Formula & Case & Method & Remark & Activation energy relative to the separately adsorbed reactants [eV] \\
\hline
surface reaction CH$_{2}$CC* + O* ⟶ CHCC* + OH* on the Ru(0001) slab & - & rev-vdW-DF2 & this method missed its lab check & 1.73 \\
Si$_{2}$H$_{6}$* + F* → SiH$_{3}$SiH$_{2}$* + HF* over Mo(110) at an F precoverage of 10.7 per nm² & periodic surface cell of 1.12 square nanometres & rev-vdW-DF2 & this method missed its lab check on clean surfaces' barriers; the layer rearranges into a higher form than its reference, and a lower one may exist; an adsorbed state may be short-lived; it may split as it lands; the layer has a lower arrangement that the search missed; a lower minimum lies just before the saddle & 0.92 \\
reaction Rh(EtCp)(cod)* + O* → Rh(cyclo[C(CHCH3)CHCHCHCH])(cod)* + OH* on Rh(111) & cod: 1,5-cyclooctadiene & rev-vdW-DF2 & this method missed its lab check; the barrier may be too low, as DFT didn't follow the whole path & 0.97 \\